{"formula": "low-density a-InGaZnO4 (ρ = 5.24 g/cm³)", "case": "H atom (neighbours Ga at 1.64 Å (which has 4 O), Zn at 1.78 Å (3 O); nearest O at 2.79 and 2.82 Å) at an O vacancy holding two H (charge +1; as one H on metal and a hydroxyl; the missing O was bonded to 1 In, 1 Ga and 1 Zn; nearest metals Ga at 1.7 Å, Zn at 2.0 Å, Zn at 2.9 Å, In at 3.0 Å and In at 3.6 Å)", "xc": "LAK on r2SCAN geometries", "remark": "a learned potential made the glass", "s-orbital spin population in the atom's PAW sphere [electrons]": 0.002}